First-principles data

formula & system & theory & remark & E(solute at its as-cleaved free-surface site) − E(solute on a substitutional site in bulk Mo) [eV] \\
\hline
F at the Σ13 symmetric tilt grain boundary of bcc Mo with boundary plane (431) and tilt axis [1̄11] & A = 1.01 nm² per solute & r2SCAN & not checked against measurements & -5.34 \\